{"formula": "a-HfO2 with an InIr overlayer", "xc": "r²SCAN", "remark": "a learned potential made the glass", "Φ_m of the separated electrode [eV]": 4.09, "work of separation with slabs frozen at the interface geometry [J/m2]": 0.814}
{"formula": "Pm-3m BaMoO3 (100)/I4/mmm ZrAl3 (001)", "xc": "r²SCAN+rVV10", "W_sep [J/m2]": 2.96, "minimum atom–atom distance between film and substrate [angstrom]": 2.06, "ΔΦ (BaMoO3 relative to ZrAl3) [eV]": -1.05}
{"formula": "amorphous Y0.7In0.3O1.5 on 4H-SiC", "xc": "r²SCAN", "remark": "a learned potential made the glass", "mass density of the insulator [g cm⁻³]": 5.41, "electronic dielectric constant of the gate insulator": 3.84}
{"formula": "C2/m HgCdO2(010) on P42/mnm TiO2(110), fit 2", "xc": "r²SCAN+rVV10 with HSE06 band edges", "VBO (HgCdO2 − TiO2) [eV]": 0.451, "CBO (HgCdO2 − TiO2) [eV]": -1.07}
{"formula": "Ag (111) on top of NaTaO3 (120)", "xc": "r²SCAN+rVV10 with HSE06 band edges", "φ_Bn [eV]": 0.105}
{"formula": "P-3m1 La2O2Se (01-11)/P63/mmc LaSeF (10-10)", "xc": "r²SCAN+rVV10", "W_sep [J/m2]": 0.600, "minimum atom–atom distance between film and substrate [angstrom]": 2.43, "interface dipole [eV]": -0.125}
{"formula": "P-3m1 CaZn2P2 (10-11)/Pm-3m PbTiO3 (100)", "xc": "r²SCAN+rVV10", "W_sep [J/m2]": 1.20, "minimum atom–atom distance between film and substrate [angstrom]": 2.26, "interface dipole [eV]": 0.229}
{"formula": "Pnma Fe3C (110)/P4/nmm NaMgAs (001)", "xc": "r²SCAN+rVV10", "remark": "this method failed a lab check: work of separation", "W_sep [J/m2]": 1.02}
{"formula": "P6/mmm SrPd5 (0001)/C2/c Ta2O5 (100) Schottky contact", "xc": "r²SCAN+rVV10 with HSE06 band edges", "remark": "this method failed a lab check: a barrier's change between two metals on one substrate", "φ_Bn [eV]": 0.496, "φ_Bp [eV]": 4.19}
{"formula": "P63/mmc Nb2AlC (0001)/Pnma YCuS2 (100)", "xc": "r²SCAN+rVV10", "remark": "this method failed a lab check: work of separation", "W_sep [J/m2]": 2.20}
{"formula": "Fm-3m NbN (100)/I-4 ZnGa2Te4 (001)", "xc": "r²SCAN+rVV10", "remark": "this method failed a lab check: work of separation", "W_sep [J/m2]": 1.32}
{"formula": "Fm-3m SnF3 (100)/Fm-3m SrS (100)", "xc": "r²SCAN+rVV10", "W_sep [J/m2]": 0.504, "minimum atom–atom distance between film and substrate [angstrom]": 2.42, "interface dipole [eV]": 1.19}
{"formula": "Im-3m Na (100)/Pnma Ir2Si (001)", "xc": "r²SCAN+rVV10", "W_sep [J/m2]": 1.82, "minimum atom–atom distance between film and substrate [angstrom]": 2.82, "ΔΦ (Na relative to Ir2Si) [eV]": -2.49}
{"formula": "Ag(111) on Al2O3(11−20) (corundum structure)", "xc": "r²SCAN+rVV10", "remark": "this method failed a lab check: a work of adhesion's change between two substrates", "W_sep [J/m2]": 0.740, "work of adhesion (capped at twice the metal surface energy) [J/m2]": 0.742, "contact angle θ [degrees]": 114, "measured": "Ag on Al2O3 (a-Al2O3): work of adhesion = 0.323 J/m² (liquid metal)"}
{"formula": "Cmcm HfSi2 (010)/I-42d AgGaS2 (103)", "xc": "r²SCAN+rVV10", "minimum atom–atom distance between film and substrate [angstrom]": 2.42, "interface dipole [eV]": -0.706}
{"formula": "Fm-3m Li2O (111)/I41/amd TaBO4 (100)", "xc": "r²SCAN+rVV10", "W_sep [J/m2]": 1.63, "minimum atom–atom distance between film and substrate [angstrom]": 1.74, "interface dipole [eV]": -4.97}
{"formula": "ZrS2/GaSe heterobilayer", "xc": "HSE06 with r²SCAN's spin-orbit shift", "theoretical bandgap of GaSe [eV]": 2.98, "theoretical bandgap of ZrS2 [eV]": 1.98}
{"formula": "Pnma Cr3C (001)/Ibam Ba2ZnAs2 (110)", "xc": "r²SCAN+rVV10", "minimum atom–atom distance between film and substrate [angstrom]": 2.37, "interface dipole [eV]": 2.59}
{"formula": "GaAs0.25Sb0.75/Al0.75Ga0.25Sb interface, coherently strained to (001)-oriented AlSb", "xc": "HSE06+SOC", "CBO (Al0.75Ga0.25Sb − GaAs0.25Sb0.75) [eV]": 0.845, "VBO (GaAs0.25Sb0.75 − Al0.75Ga0.25Sb) [eV]": 0.354, "theoretical bandgap of GaAs0.25Sb0.75 [eV]": 0.198, "theoretical bandgap of Al0.75Ga0.25Sb [eV]": 1.40}
{"formula": "Fm-3m Au(110) on P21/m HfS3(001)", "xc": "r²SCAN+rVV10", "remark": "this method failed a lab check: work of separation", "W_sep [J/m2]": 0.677}
{"formula": "P63/mmc AuSn(10-11) on I-42m Cu2HgSiTe4(001)", "xc": "r²SCAN+rVV10 with HSE06 band edges", "remark": "this method failed a lab check: a barrier's change between two metals on one substrate", "φ_Bn [eV]": -0.0133, "φ_Bp [eV]": 0.707}
{"formula": "F-43m AlAs (110)/Cmc21 ZrGeTe4 (010), lattice match 2", "xc": "r²SCAN+rVV10", "W_sep [J/m2]": 0.169, "minimum atom–atom distance between film and substrate [angstrom]": 2.81, "interface dipole [eV]": 0.181}
{"formula": "I4/mmm La2BiO2(101) on Fm-3m HfO2(111)", "xc": "r²SCAN+rVV10", "remark": "this method failed a lab check: work of separation", "W_sep [J/m2]": 1.03}
{"formula": "orthorhombic IrPd2", "sg": "Cmcm, No. 63", "xc": "r²SCAN", "magnetic moment per atom [μB per atom]": 0.0}